Computed values

GGA-PBEsol gives Zn8Au3AgTi4 (space group I4/mmm) (remark: doubtful: the cell and its end members may not have kept one structure) a mixing energy relative to TiAuZn2 and TiAgZn2 in the P4/mmm structure of 2.391 meV per atom. GGA-PBEsol gives Zn8AuAg3Ti4 (space group I4/mmm) (remark: doubtful: the cell and its end members may not have kept one structure) a mixing energy relative to TiAuZn2 and TiAgZn2 in the P4/mmm structure of 7.406 meV per atom.